Simulation summary

Formula & Space group & Functional & Remark & Energy of mixing from Ba4Bi2O and Sr4Bi2O in the I4/mmm structure [meV/atom] \\
\hline
Ba3SrBi2O & Immm & HSE06 & doubtful: the cell and its end members may not have kept one structure & -15.67 \\